KLaTe₂ in No. 166, small electron polaron / r2SCAN+rVV10 (remark: no self-trapped carrier was found) / trapping energy E_trap 0.00 eV
GeNTe in C2/m, (023) surface, ending in half a plane of Te over Ge, Ge, 2 Te and Ge and, on the other side, ending in N over N, N, half a plane of Te and N / r2SCAN+rVV10 / mean surface excess energy per unit area 0.20 J/m^2 / average of the principal surface stresses (mean of both faces, tension positive) -0.3 N/m
Sr₂TaN₃ in No. 15, H at an interstitial site (Hᵢ), in the growth that favours it most / r2SCAN with HSE06 band edges / formation energy with the Fermi level at midgap 0.64 eV
HfCuSi₂ in No. 129, (001) face, top layer Si, then Hf / r2SCAN meta-GGA / WF 4.19 eV
YFe₂B₂ in No. 139, neutral vacant B site (Va(B)), B-rich / r2SCAN meta-GGA / defect formation enthalpy ΔHf 1.81 eV
cerussite (PbCO3) in Pnma, O vacancy, site 8d at 0.09 0.04 0.82 / r2SCAN with HSE06 band edges (remark: further charges may be stable) / (+2/0) level relative to the valence band maximum 2.55 eV / (+2/0) level's depth below the conduction band minimum 2.08 eV
LaNiSi₂ in No. 63, neutral vacant La site (Va(La)), La-rich / r2SCAN meta-GGA / E_f (unrelaxed) 5.13 eV / change in net magnetic moment 0.0 Bohr magnetons
TbNi₄Au in No. 216, (110) face, top layer TbNi₂Au, then 2 Ni / r2SCAN meta-GGA / WF 3.68 eV